Simulation summary

- bare (110) face of In₀.₅Ga₀.₅As, surface Ga atom (bonded to 3 As, and to O of the adsorbate; 0.6 Å below the adsorbate-free surface's top heavy atom) beside intact adsorbed MeOH, at a coverage of 0.69/nm²: r²SCAN+rVV10 (remark: the alloy is an ordered stand-in) smallest bond length d(Ga–As) 2.45 Å, longest Ga–As bond length 2.46 Å, interatomic distance of the Ga-O bond (substrate to adsorbate) 2.10 Å